Simulation summary

A C atom (in C3H8HfN; bonded to 3 H and N) of the adsorbed product of the step O-H* + (O)2Hf(NEtMe)2* → (O)3Hf(NEtMe)* + HNEtMe (earlier: Hf(NEtMe)4 binds at O-H and loses NEtMe as HNEtMe, then the grafted group loses NEtMe as HNEtMe to another O-H) on (-111)-oriented monoclinic HfO2 after surface hydroxylation (2.3 × 10¹⁴ terminal and 2.3 × 10¹⁴ bridging OH groups/cm²) (coverage 0.76 per nm²) was studied in r2SCAN on r2SCAN+rVV10 geometries (remark: the product may have lower forms), where its atoms-in-molecules (AIM) charge on C in the ground state equals 0.39 e, its net Bader charge of the core-ionized carbon atom, core-hole charge included equals -0.73 e and its adsorbate Bader electron gain in the core-hole state (overstates charge transfer) equals 0.17. A C atom (in C10H8Ru; bonded to H, 2 C and Ru; C-C 1.42 to 1.43 Å, C-Ru 2.18 Å; one of 4 alike) of reacted RuCp2 (split into C10H8Ru (on Ir) and 2 × H (on Ir)) on bare Ir(111) (coverage 0.98 per nm²) was studied in r2SCAN on r2SCAN+rVV10 geometries (remark: other products may be lower), where its atoms-in-molecules (AIM) charge on C in the ground state equals -0.07 e. Within r2SCAN on r2SCAN+rVV10 geometries, a C atom (bonded to O and Ru, and to 2 Ru and Al of the surface; one of 3 alike) of intact adsorbed tricarbonyl(1,3-cyclohexadiene)ruthenium on clean RuAl(110) (coverage 1.00 per nm²) is found to have an atoms-in-molecules (AIM) charge on C in the ground state of 0.34 e, a net Bader charge of the core-ionized carbon atom, core-hole charge included of -0.33 e, an adsorbate Bader electron gain in the core-hole state (overstates charge transfer) of 1.05 and an initial-state ΔBE(C 1s) range across like atoms (max − min) of 0.06 eV. Al incorporated on the Si sublattice next to a vacant C site in 4H-SiC [P6_3mc, #186] (4H polytype, charge +1, on the C site with 4 Si at 1.89 Å and the Si site with 4 C at 1.88 to 1.89 Å, atom: C with 3 Si at 1.84 to 1.88 Å and 1 Al at 1.93 Å, 1.9 Å from the defect) was studied in r2SCAN (remark: the vacancy's electrons may be shared out unevenly), where its QTAIM atomic charge of C in the ground state equals -2.78 e and its change in C Bader charge relative to the perfect crystal equals -0.05 e. Within r2SCAN on r2SCAN+rVV10 geometries, a C atom (in C2H6ClSi; bonded to 3 H and Si; one of 2 alike) of reacted SiMe2Cl2 (split into C2H6ClSi (on Co) and Cl (on Co and Si)) on clean CoSi2(111) surface with Si–Co–Si trilayer termination (coverage 0.91 per nm²) (remark: other products may be lower) is found to have an atoms-in-molecules (AIM) charge on C in the ground state of -0.74 e, a net Bader charge of the core-ionized carbon atom, core-hole charge included of -1.41 e, an adsorbate Bader electron gain in the core-hole state (overstates charge transfer) of 0.50 and an initial-state ΔBE(C 1s) range across like atoms (max − min) of 0.09 eV. Within r2SCAN on r2SCAN+rVV10 geometries, a C atom (bonded to 3 H and Si; one of 2 alike) of intact adsorbed SiMe2(NMe2)2 on adsorbate-free Co (0001) facet (coverage 1.19 per nm²) is found to have an atoms-in-molecules (AIM) charge on C in the ground state of -0.82 e and an initial-state ΔBE(C 1s) range across like atoms (max − min) of 0.19 eV. A C atom (in C5O5W; bonded to O and W, and to 3 W of the surface; C-O 1.29 Å, C-W 2.12 Å, C-surface W 2.22 to 2.43 Å) of reacted W(CO)6 (split into C5O5W (on W) and CO (on W)) on adsorbate-free W (110) facet (coverage 0.88 per nm²) was studied in r2SCAN on r2SCAN+rVV10 geometries (remark: other products may be lower), where its atoms-in-molecules (AIM) charge on C in the ground state equals -0.08 e, its net Bader charge of the core-ionized carbon atom, core-hole charge included equals -0.67 e and its adsorbate Bader electron gain in the core-hole state (overstates charge transfer) equals 1.09. Within r2SCAN on r2SCAN+rVV10 geometries, a C atom (bonded to 3 H and Al, and to Rh of the surface) of intact adsorbed AlMe2(OiPr) on adsorbate-free Rh (111) facet (coverage 1.01 per nm²) (remark: partly dissociated, with a bond stretched by over 18%; at best metastable, as a reacted form is lower) is found to have an atoms-in-molecules (AIM) charge on C in the ground state of -0.41 e, a net Bader charge of the core-ionized carbon atom, core-hole charge included of -1.20 e and an adsorbate Bader electron gain in the core-hole state (overstates charge transfer) of 0.68. Within r2SCAN on r2SCAN+rVV10 geometries, a C atom (bonded to 3 H and N; one of 6 alike) of intact adsorbed HfCp(NMe2)3 on TiSi2(001) (Strukturbericht C54, clean surface) (coverage 0.64 per nm²) (remark: the thin slab distorts; the surface is metastable, as it has a lower form; partly dissociated, with a bond stretched by over 18%) is found to have an atoms-in-molecules (AIM) charge on C in the ground state of 0.44 e and an initial-state ΔBE(C 1s) range across like atoms (max − min) of 0.31 eV. Within r2SCAN on r2SCAN+rVV10 geometries, a C atom (bonded to 2 H, C and Al, and to Mo of the surface) of intact adsorbed AlEt3 on Mo(110)-(2×1) with 0.5 ML of O in threefold hollow sites (coverage 0.89 per nm²) (remark: at best metastable, as a reacted form is lower) is found to have an atoms-in-molecules (AIM) charge on C in the ground state of -0.64 e, a net Bader charge of the core-ionized carbon atom, core-hole charge included of -1.31 e and an adsorbate Bader electron gain in the core-hole state (overstates charge transfer) of 0.52. Within r2SCAN on r2SCAN+rVV10 geometries, a C atom (bonded to H and 2 C) of intact adsorbed acetylacetone (enol) on bare Cu(111) (coverage 1.14 per nm²) is found to have an atoms-in-molecules (AIM) charge on C in the ground state of 0.10 e, a net Bader charge of the core-ionized carbon atom, core-hole charge included of -1.28 e and an adsorbate Bader electron gain in the core-hole state (overstates charge transfer) of 0.70. Within r2SCAN on r2SCAN+rVV10 geometries, a C atom (bonded to 3 H and Si; one of 3 alike) of intact adsorbed SiMe3(OMe) on surface of dried amorphous SiO2, with exposed Si atoms under strain and 1.4 free OH per square nanometre (coverage 0.69 per nm²) (remark: one small patch, and a learned potential made the glass; the surface is metastable, as it has a lower form) is found to have an atoms-in-molecules (AIM) charge on C in the ground state of -0.77 e, a net Bader charge of the core-ionized carbon atom, core-hole charge included of -1.42 e, an adsorbate Bader electron gain in the core-hole state (overstates charge transfer) of 0.07 and an initial-state ΔBE(C 1s) range across like atoms (max − min) of 0.23 eV.